Calculations on the band of the symmetric C-H stretch of CH3 bonded to C (mixed with the antisymmetric C-H stretch of CH3 bonded to N; one mode per cell) at the reacting site after the step O-H* + O-Hf(NEtMe)3* → (O)2Hf(NEtMe)2* + HNEtMe (earlier: Hf(NEtMe)4 binds at O-H and loses NEtMe as HNEtMe) on amorphous SiO2 surface model (OH coverage = 4.1 nm⁻²) (1.5 nm² cell) with DFT-PBEsol (remark: one small patch, and a learned potential made the glass; the product may have lower forms) yield a d_avg of the bonds involved in the stretching mode of 1.103 Å.

Calculations on the band of the symmetric C-H stretch of CH2 bonded to two C (mixed with the symmetric C-H stretch of CH2 bonded to C and Si; one mode per cell) at the reacting site after the step Si-H* + Si(nPr)Cl3 → Si-Si(nPr)Cl2* + HCl on H/Si(100)-(2×1) at 1 ML coverage (one H on each dimerized Si) (1.2 nm² cell) with r²SCAN+rVV10 (remark: the product may have lower forms) yield a d_avg of the bonds involved in the stretching mode of 1.098 Å, a longitudinal interatomic force constant (Cartesian IFC) of the bond of 28.3 eV/Å² and a proportion of the band due to the named motion of 53 %.